First-principles data

LiNbO3 (No. 161), isostructural with LiNbO3, stretched biaxially to equal strains in the (10-10) plane, thickness free to change by r2SCAN → in-plane Cauchy stress (σ1 + σ2)/2 under 0.8% biaxial strain 1.94 GPa, in-plane Cauchy stress (σ1 + σ2)/2 under 2% biaxial strain 4.55 GPa, in-plane Cauchy stress (σ1 + σ2)/2 under 4% biaxial strain 8.12 GPa, in-plane Cauchy stress (σ1 + σ2)/2 under 5% biaxial strain 9.36 GPa, in-plane Cauchy stress (σ1 + σ2)/2 under 6% biaxial strain 10.1 GPa, in-plane Cauchy stress (σ1 + σ2)/2 under 6.4% biaxial strain 10.2 GPa
AlNi (No. 221), isotropic in-plane tensile strain, (100) orientation, out-of-plane lattice spacing optimized by r2SCAN (remark: past the first instability in r2SCAN) → in-plane Cauchy stress (σ1 + σ2)/2 under 20% biaxial strain 30.0 GPa, in-plane Cauchy stress (σ1 + σ2)/2 under 22% biaxial strain 30.6 GPa, in-plane Cauchy stress (σ1 + σ2)/2 under 24% biaxial strain 30.8 GPa, in-plane Cauchy stress (σ1 + σ2)/2 under 26% biaxial strain 30.6 GPa, in-plane Cauchy stress (σ1 + σ2)/2 under 28% biaxial strain 30.1 GPa